DFT results

compound & symmetry & system & theory & remark & result \\
\hline
Mo-Rh-Ir compound MoRh$_2$Ir & Amm2, #38 & 193Ir Mössbauer spectroscopy & r²SCAN & - & QS(Ir) 0.63 mm/s; principal EFG component V$_{zz}$ at the Ir site 3.91 ×10²¹ V/m²; EFG asymmetry (Ir) 0.51 \\
In$_4$S$_8$Sb & Cm, #8 & - & r²SCAN+rVV10 & - & Fermi-level spin polarization 90 % \\
B$_4$BaBi$_2$O$_{10}$ & P2$_1$/c, #14 & antisite barium on the bismuth sublattice (Ba$_{Bi}$), 4e site at (0.27, 0.65, 0.63), most favorable growth conditions for the defect & r²SCAN with HSE06 band edges & further charges may be stable & defect formation energy at the valence band maximum (q = 0) 1.39 eV; defect formation energy at the valence band maximum (q = -1) 2.60 eV \\
non-crystalline HfSiNO (atomic ratio Hf:Si:N:O = 18.2:18.2:18.2:45.5) & - & substitutional ruthenium impurity at the hafnium site (Ru$_{Hf}$), site-averaged & r²SCAN & the same calculation in HSE06 failed its lab check in oxides; a learned potential made the glass & (1+/0) charge transition level above the VBM 0.34 eV; (0/1-) charge transition level above the VBM 1.41 eV; (1-/2-) charge transition level above the VBM 2.41 eV \\
Ni-Cu-Au compound NiCu$_6$Au & P4/mmm, #123 & 197Au Mössbauer spectroscopy & r²SCAN & - & QS(Au) -0.17 mm/s; principal EFG component V$_{zz}$ at the Au site -1.64 ×10²¹ V/m²; EFG asymmetry (Au) 0.00 \\
F$_2$FeO$_2$ & P$\bar{1}$, #2 & - & r²SCAN+U+rVV10 shifted to the HSE06 gap & - & direct optical absorption onset E$_{onset}$ at 1 μm⁻¹ 2.95 eV; theoretical absorption onset relative to the band gap 0.02 eV; direct optical absorption onset E$_{onset}$ at 10 μm⁻¹ 3.20 eV; 589 nm absorption coefficient due to k-conserving transitions 0.00 per μm; ideal solar cell efficiency for a 0.5 μm thick absorber with direct absorption only 3.4 % \\
strontium lutetium oxide SrLu$_2$O$_4$ & Pnma, #62 & interstitial strontium (Sr$_{i}$), optimal growth conditions for forming the defect & r²SCAN with HSE06 band edges & further charges may be stable & defect formation energy at the valence band maximum (q = +2) -1.50 eV \\
scandium vanadium oxide Sc$_2$V$_3$O$_8$ & P$\bar{1}$, #2 & - & r²SCAN+U shifted to the HSE06 gap & - & 589 nm absorption coefficient due to k-conserving transitions 9.6 per μm \\
Sr-Pd-Pt-Bi compound Sr$_2$PdPtBi$_4$ & Amm2, #38 & - & r²SCAN+rVV10 & - & principal EFG component V$_{zz}$ at the Pt site 5.12 ×10²¹ V/m²; EFG asymmetry (Pt) 0.90 \\
yttrium iron gallium boride YFe$_2$Ga$_2$B & P4/mmm, #123 & - & r²SCAN+SOC & - & MAE per unit volume 0.31 MJ/m³; magnetic anisotropy energy (MAE) 0.084 meV per magnetic atom \\
SnIrO4 & Cmmm & - & r²SCAN & - & principal EFG component V$_{zz}$ at the Ir site -15.1 ×10²¹ V/m²; EFG asymmetry (Ir) 0.13; abs(C$_Q$) for Ir 298 MHz; highest nuclear quadrupole resonance frequency of iridium 149 MHz \\
tetragonal BaTiO$_3$(100) deposited on hexagonal MoS$_2$(0001) & - & - & r²SCAN+rVV10 & - & interface dipole 0.27 eV \\
sodium cadmium gold telluride NaCdAuTe$_2$ & Pccm, #49 & - & r²SCAN+rVV10 & - & principal EFG component V$_{zz}$ at the Au site -50.6 ×10²¹ V/m²; EFG asymmetry (Au) 0.02; abs(C$_Q$) for Au 670 MHz; highest nuclear quadrupole resonance frequency of gold 335 MHz \\
potassium copper selenide KCuSe & P6$_3$/mmc, #194 & - & r²SCAN & - & effective mass of the hole polaron 0.57 mₑ \\
calcium iron platinum silicide Ca$_2$FePt$_3$Si$_4$ & P$\bar{4}$m2, #115 & - & r²SCAN+SOC & - & Fe orbital magnetic moment (spin quantization axis along c) 0.017 μ_B; μ$_{orb}$ of Fe (spins ∥ a) 0.115 μ_B \\
a-Al$_{0.9}$Sn$_{0.1}$O$_{1.55}$/GaN heterojunction & - & - & r²SCAN & a learned potential made the glass & gate insulator density ρ$_{ins}$ 3.453 g/cm³; relative permittivity of the insulating film at optical frequencies 2.862 \\